DFT results

Within PET-OMat-S (machine-learned potential), N substituting for C (site 2 of 2) in W4C3 in I4/mmm (1 in 15) is found to have an energy of substitution of -0.41 eV.
Within rVV10, the point defect Ta_Se (site 2 of 2) in γ-InSe (1 in 14) (remark: doubtful: the moment doesn't fit the electron count, so bands are partly filled on this k-mesh) is found to have a calculated max. energy gap near EF of 0.516 eV and a calculated HOMO-LUMO energy gap ΔEHL of 0.000 eV. In the lab, undoped InSe (rhombohedral, R3m) shows a band gap of 1.32 eV (indirect).
the (110) NbWGe4 surface in C2/m (12.4 Å film) was studied in LDA, where its vacuum work function equals 4.91 eV.
Within r²SCAN, the neutral point defect B_i in ScHf6N8 in Fm-3m (60-atom cell, from the pure elements) (remark: doubtful) is found to have an energy of formation of 1.11 eV.
Within vdW-DF-cx, the (100) Ta2Nb surface in I4/mmm (9.8 Å film) is found to have a vacuum work function of 3.23 eV.
Within MACE-MPA-0 (machine-learned potential), Ac2Cu2O2SeS in Imma is found to have a G_VRH of 27.60 GPa, a Young's modulus (Voigt–Reuss–Hill average) of 72.79 GPa, a maximum zone-centre phonon frequency ω_max of the modelled cell of 472.8 cm⁻¹, an alloy formation enthalpy from the P4/nmm parent compounds AcCuOS and AcCuOSe of -1.678 meV/atom, a polycrystalline Poisson's ratio ν (Hill average) of 0.318 and a longitudinal acoustic velocity (polycrystalline average) of 3.653 km s⁻¹.
The point defect Zr_Hf (site 3 of 3) in Hf5In in P4/mmm (1 in 20) was studied in r²SCAN, where its N(E) within ~0.4 eV of EF equals 0.997 states/eV per atom.
The (110) surface of SrMg2Y in P4/mmm (8.4 Å film) was studied in LDA, where its N(E) within ~0.2 eV of EF equals 1.502 states/eV per atom.